Q: What does r2SCAN meta-GGA give for Hg on Zn's site at the threading edge (a-type) dislocation in ZnO (P63mc) (Burgers vector 1/3⟨11-20⟩, line along [0001], glide plane (1-100), core structure: 8 ring, one defect per 10.4 Å of line)?
A: The distance between mercury and its closest atom in the bulk, charge 0 is 2.23 Å, the Löwdin charge of Hg in the bulk, charge state 0 is 1.27 e and the V_rel in bulk (charge state 0) is 9.3 Å3.